First-principles data

LDA predicts that MgInAlTe4 (I-4, No. 82) has a directionally averaged hole effective mass (harmonic mean) of 0.257 m_e, a modulus of rigidity (Hill average) of 16.66 GPa, a VRH-averaged elastic modulus E of 42.86 GPa, a second-order elastic constant C11 of 46.04 GPa and a second-order elastic constant C12 of 26.51 GPa.

r2SCAN predicts that Cs2NiBrCl5 (I4mm, No. 107) (-1.2% biaxial strain parallel to (001)) (remark: doubtful) has a directionally averaged hole effective mass (harmonic mean) of 1.638 m_e.

r2SCAN gives Li8AgAuBr6 (Immm, No. 71) a directionally averaged hole effective mass (harmonic mean) of 0.372 m_e.

rev-vdW-DF2 gives TePCl (P3m1, No. 156) a directionally averaged hole effective mass (harmonic mean) of 0.759 m_e, a modulus of rigidity (Hill average) of 22.20 GPa, a VRH-averaged elastic modulus E of 55.15 GPa, a second-order elastic constant C11 of 91.39 GPa and a second-order elastic constant C12 of 21.55 GPa.

r2SCAN predicts that Hf2TiGeO8 (Cmmm, No. 65) has a directionally averaged hole effective mass (harmonic mean) of 1.811 m_e, a modulus of rigidity (Hill average) of 119.7 GPa, a VRH-averaged elastic modulus E of 307.8 GPa, a νH of 0.286 and an aggregate compressional wave velocity VP of 7.287 km/s.

LDA gives Ag2MgSnS4 (I-42m, No. 121) a directionally averaged hole effective mass (harmonic mean) of 0.272 m_e.

HSE06 gives Rb4F3Br (Pmmm) (remark: doubtful) a directionally averaged hole effective mass (harmonic mean) of 1.779 m_e.

PBEsol predicts that PbZnS2 (I-42d, No. 122) has a directionally averaged hole effective mass (harmonic mean) of 1.016 m_e.

PBEsol gives Pb3Sn2O7 (R-3c, No. 167) a directionally averaged hole effective mass (harmonic mean) of 3.053 m_e.

r2SCAN gives Ag3CuAl4Te8 (P-4, No. 81) a directionally averaged hole effective mass (harmonic mean) of 0.338 m_e.

PBEsol gives ZnGeO3 (Pnma) (remark: doubtful) a directionally averaged hole effective mass (harmonic mean) of 3.468 m_e.

r²SCAN+D4 gives carbon dioxide phase III (1 GPa) a directionally averaged hole effective mass (harmonic mean) of 2.477 m_e.

r2SCAN gives NaBaCdBi (F-43m, No. 216) a directionally averaged hole effective mass (harmonic mean) of 0.699 m_e.

rVV10 predicts that C4H12F4O2S2Pb2 (P-1, No. 2) (4.5 GPa) has a directionally averaged hole effective mass (harmonic mean) of 4.727 m_e.

PBEsol predicts that Ba2ZnS3 (Pnma, No. 62) has a directionally averaged hole effective mass (harmonic mean) of 0.675 m_e.

PBEsol gives YScO4 (Cm) (-1% biaxial strain in the (001) plane) (remark: doubtful) a directionally averaged hole effective mass (harmonic mean) of 1.931 m_e.

rev-vdW-DF2 predicts that SnBr2 (Pnma) (+3% uniaxial strain along [001]) (remark: doubtful) has a directionally averaged hole effective mass (harmonic mean) of 1.369 m_e.

WC gives NaLiGeTeO6 (R3, No. 146) a directionally averaged hole effective mass (harmonic mean) of 4.639 m_e.

PBEsol gives Sr4ZnCdSi4O2S12 (P-4) (remark: doubtful) a directionally averaged hole effective mass (harmonic mean) of 1.146 m_e.

rev-vdW-DF2 predicts that As2OS2 (C2/m, No. 12) (remark: doubtful) has a directionally averaged hole effective mass (harmonic mean) of 0.976 m_e.

r2SCAN gives Ag2CuPO4 (P1) (+0.8% uniaxial strain along [001]) a directionally averaged hole effective mass (harmonic mean) of 2.695 m_e, an E_strain of 0.075 meV/atom and an axial stress under uniaxial loading (tensile positive) of 0.455 GPa.

r²SCAN+D3(BJ) gives In2O2ClBr (Pmm2, No. 25) (using the Tl2O2ClBr cell parameters) (remark: doubtful) a directionally averaged hole effective mass (harmonic mean) of 2.219 m_e.

r²SCAN+D3(BJ) gives BaSbS2F (P2_1/c, No. 14) a directionally averaged hole effective mass (harmonic mean) of 2.421 m_e.

PBEsol gives CsSrCO3F (P-6m2, No. 187) (-3% biaxial strain parallel to (11-20)) (remark: doubtful) a directionally averaged hole effective mass (harmonic mean) of 1.993 m_e.